## Sr2TiSnO6 (I4/m), (100) surface, 8.4 Å film
DFT (PBEsol) results
electron affinity χ: 3.77 eV